1. CaPtP [P6_3/mmc]: r2SCAN meta-GGA E_form -1.3 eV atom⁻¹
2. Y5ScN6 [C2/m]: r2SCAN meta-GGA E_form -2.0 eV atom⁻¹
3. Mg4ZrAg5 [P4/mmm]: GAM (remark: doubtful: it includes the strain energy of another functional's geometry) E_form 0.0 eV atom⁻¹
4. Sc4ZrTaCo6 [I4/mmm]: DFT-LDA (remark: doubtful: it includes the strain energy of another functional's geometry) E_form -0.3 eV atom⁻¹
5. Cu2ZrTe3 [C2/m]: r2SCAN meta-GGA E_form -0.6 eV atom⁻¹
6. BaSe3 [Cmcm]: LAK (remark: doubtful: it includes the strain energy of another functional's geometry) E_form -1.1 eV atom⁻¹
7. AgC2S2O6F6 [P-1], sheet, 1 layer: HSE06+D3(BJ) (remark: doubtful: it includes the strain energy of another functional's geometry) E_form -1.3 eV atom⁻¹
8. KO [Cmce]: r2SCAN meta-GGA E_form -1.2 eV atom⁻¹ [observed: formation enthalpy = -494.1 kJ/mol for K2O2 (298.15 K)]
9. TaPt2SSe5 [Cm]: SG4 (remark: doubtful: it includes the strain energy of another functional's geometry) E_form -0.5 eV atom⁻¹
10. Mg2Pt4AlGa3 [Fmm2]: r2SCAN meta-GGA E_form -0.8 eV atom⁻¹
11. CdSnSb2 [I-42d]: PBEsol+D3 (remark: doubtful: it includes the strain energy of another functional's geometry) E_form 0.0 eV atom⁻¹
12. Sc4PTeS2 [Imma]: r2SCAN meta-GGA E_form -1.7 eV atom⁻¹